When Hf₂TaNb₂CN₄ (Cm, monoclinic) is calculated with PBE, the volume is 11.4 Å³ per atom.
When a nanosheet of HfS₃ (P2₁/m, monoclinic) (2-layer slab) is calculated with r2SCAN, the ionization potential (IP) is 6.19 eV.
When the RhPt (101̄0) surface (R3̄m, rhombohedral) (5.5 Å slab) is calculated with SevenNet-l3i5 (machine-learned potential), the γ_surf is 1.36 J m⁻².
When the GaAlBi₂ (112̄0) surface (P3m1, trigonal) (6.7 Å slab) is calculated with optB88-vdW, the γ_surf is 0.42 J m⁻².
When the neutral V_W defect in WIrO₄ (I4₁md, tetragonal) (24 atoms per supercell, pure elements as reference) is calculated with PBE, the energy of formation is 2.60 eV.
We ran PBE on the As_S defect in CdS (I4̄m2, tetragonal) (-0.5% biaxial strain in the (001) plane, 1/16 doping) and found that its lattice parameter a is 4.174 Å, its c lattice constant is 6.013 Å, its doped-site bond distance d_avg, averaged over the 4 nearest neighbours is 2.607 Å and its atomic volume change ΔΩ/Ω0 is 0.644 %.
When L12 TiZn3 (Pm-3m) is calculated with r2SCAN, the electronic density of states near the Fermi level (within about 0.4 eV) is 0.665 states/eV per atom.
We ran vdW-DF-cx on the Si₅C₂Ge₃ (100) surface (I4̄m2, tetragonal) (7.2 Å slab) and found that its vacuum work function is 4.81 eV.